1. wurtzite ZnS doped with 8.33% Ca on the cation sites, zero external stress, random alloy modelled by one Zn$_{44}$Ca$_{4}$S$_{48}$ SQS, no domain walls: GGA-PBEsol (remark: not checked against measurements) piezo coefficient d33 8.0 pm/V, piezo coefficient d31 -3.4 pm/V, piezo coefficient d15 -4.8 pm/V, thin-film piezoelectric coefficient d33,f along c, substrate-clamped 4.93 pm/V
2. Si (Fd-3m), interstitial Ca at the 30° Shockley partial, Burgers vector 1/6⟨112⟩, line along ⟨110⟩, glide plane (111), core structure: glide set, with its core atoms paired along the line, one defect per 15.4 Å of line: HSE06 on r2SCAN geometries (remark: the same calculation in r2SCAN missed its lab check) defect–dislocation binding energy at E$_{F}$ = E$_{V}$ + 0.16 eV, positive for attraction 2.52 eV, defect–dislocation binding energy at E$_{F}$ = E$_{V}$ + 1.11 eV, positive for attraction 2.32 eV